Computed values

crystal, symmetry, system, functional, remark, result
dissociation of adsorbed Al(CH3CH(CH2)CH3)F into adsorbed Al(CH3CH(CH2)CH3) and adsorbed F on the Al-terminated Al3Ta(110) surface, -, -, harmonic transition-state theory on optB88-vdW//rev-vdW-DF2, the same calculation in rev-vdW-DF2 missed its lab check on barriers, log10 of the forward rate constant in s⁻¹ (200 °C) 6.3; log10 of the forward rate constant in s⁻¹ (300 °C) 7.6; log10 of the forward rate constant in s⁻¹ (400 °C) 8.5
hydrogen-terminated Si(001)-2×1 surface, -, "reaction H* + H* → H2(g) (recombinative desorption) at facing atoms of two dimer rows (Si-H and Ge-H), 2.36 nm² surface cell", r2SCAN+rVV10, -, H-H distance at the transition state (a bond that the reaction forms) 0.97 Å; Si-H distance at the transition state (a bond that the reaction breaks) 1.97 Å; Ge-H distance at the transition state (a bond that the reaction breaks) 2.05 Å; lower bound on the transition state's imaginary frequency 265 cm-1
bare (0001) face of ruthenium, -, "TaCl5 adsorbed on a full inhibitor layer of aniline (bound by aniline → C6H6N* + ½ H2; 1.9 per nm²), less one molecule per cell,, 1.57 nm² supercell", rev-vdW-DF2//r2SCAN+rVV10, not checked against measurements, molecular adsorption energy (negative if bound) -3.56 eV
pair of neutral Mo and La atoms in vacuum, -, most stable electronic state found, scalar-relativistic r2SCAN, -, energy of the next electron configuration found above the lowest (0.35 Å apart) 0.05 eV; energy of the next electron configuration found above the lowest (0.4 Å apart) 0.17 eV; energy of the next electron configuration found above the lowest (0.5 Å apart) 0.53 eV; energy of the next electron configuration found above the lowest (0.6 Å apart) 0.19 eV; energy of the next electron configuration found above the lowest (0.7 Å apart) 0.48 eV; energy of the next electron configuration found above the lowest (0.8 Å apart) 0.05 eV
orthorhombic Pt2MgCa2, Immm, "monocrystalline with (101) top facet, current flow in the plane of that facet and normal to [11-1], zero surface specularity", r2SCAN + a Boltzmann size-effect model, not checked against measurements; its bulk resistivity comes from a calculation that missed its lab check, square-wire resistivity at 295 K (5 nm wide) 40.5 μΩ cm; square-wire resistivity at 295 K (10 nm wide) 24.9 μΩ cm; square-wire resistivity at 295 K (20 nm wide) 16.9 μΩ cm
low-density non-crystalline InGaZnO4 (mass density 4.75 g/cm³), -, "In atom (bonded to 6 O; 2.76 Å from the defect) at interstitial H (charge -1; as a hydroxyl; nearest metals Ga at 2.4 Å, In at 2.5 Å, In at 2.6 Å, In at 2.8 Å and Ga at 3.0 Å)", LAK on r2SCAN geometries, "such values missed their lab check, which had only other elements; a learned potential made the glass; it may ionize in a larger cell; metals trap two of the electrons, and in HSE06 such forms are almost never as stable as charge +1", quadrupole coupling C_Q of ¹¹⁵In 222 MHz
hydroxylated (101) face of α-cristobalite (SiO2) bearing 4.9 Q³ silanols per nm², -, "etch step (*O)Si(CH3)3 + HF(g) + NH3(g) → *OH + NH3(g) + SiF(CH3)3(g) (HF breaking the last Si-O back bond, with NH3 as the proton's relay), 1.63 nm² surface cell", HSE06-D3(BJ)//r2SCAN+rVV10, not checked against measurements, "co-adsorption energy of both molecules before reaction (negative if bound) -1.54 eV; reaction energy (from the separated reactants to the separated products, at the best site found) -0.01 eV"
amorphous InGaZnO_x (In/Ga/Zn molar ratio 4/2/3), -, "O atom (bonded to 2 In, 1 Ga and 1 Zn; 3.23 Å from the defect) at interstitial H (charge +1; as a hydroxyl; nearest metals Zn at 2.3 Å, In at 2.6 Å, In at 2.6 Å, Zn at 2.6 Å and In at 3.0 Å)", r2SCAN, such values missed their lab check; a learned potential made the glass; the structure isn't a minimum in HSE06; includes a lasting rearrangement of the glass, quadrupole coupling C_Q of ¹⁷O -3.70 MHz; field-gradient asymmetry η 0.48